{"formula": "antipolar orthorhombic (Pbca) Hf0.5Zr0.5O2 with Mn on 9.38% of the cation sites and compensating vacancies on 4.69% of the O sites", "case": "stress-free, one quasi-random Zr15Hf14Mn3O61 cell", "xc": "r²SCAN+rVV10", "effective coordination number (ECN) of O": 3.4, "mean interatomic distance from O to its bonded neighbors [Å]": 2.136}
{"formula": "gaseous Zn(OSiMe3)", "case": "name: (trimethylsiloxo)zinc", "xc": "B2GP-PLYP-D3(BJ)//ωB97X-D3(BJ)", "remark": "not checked against measurements", "vertical IP [eV]": 8.54, "adiabatic ionisation energy to the rearranged cation [eV]": 6.05, "electron affinity at the fixed neutral geometry [eV]": 1.62, "adiabatic electron affinity (AEA) [eV]": 1.90, "anion vertical detachment energy [eV]": 2.30}
{"formula": "amorphous HfO2 surface with an OH density of 6.7 nm⁻²", "case": "(cyclopentadienyl)tris(dimethylamido)hafnium adsorbed on a full inhibitor layer of butylphosphonic acid (bound by BuPO3H2 + OH* → PC4H10O3* + H2O; 3.3 per nm²), 10 Pa gas pressure, 1.19 nm² cell", "xc": "transition-state theory on ωB97M-V//r²SCAN+rVV10", "remark": "not checked against measurements; one patch of a glass that a learned potential made; with estimated vibrations", "log10(equilibrium coverage) of the molecularly adsorbed species at 250 °C, as a fraction of sites and with reactions neglected": -6.7}
{"formula": "bare AlN(10-10)", "case": "C atom (bonded to 3 H and O) of intact adsorbed MeOH, coverage 1.08 per nm²", "xc": "HSE06 ΔSCF on r²SCAN+rVV10 geometries", "remark": "its lab check passed, but had no case like this; at best metastable, as a reacted form is lower", "C 1s core ionization energy (relative to the vacuum level of the surface with no adsorbate, calibrated using one experimental peak) [eV]": 292.38}